First-principles data

InGaAs2 in P3m1 (under biaxial strain of -0.75% in the (11-20) plane) was studied in mBJ, where its computed band gap equals 0.6 eV. In the lab, unstrained Ga0.5In0.5As (alloy, F-43m) shows a band gap of 0.75 eV.
ScGa2Y3N6 in C2/m (on the lattice of ScGa2In3N6) was studied in PBE0, where its computed band gap equals 2.6 eV.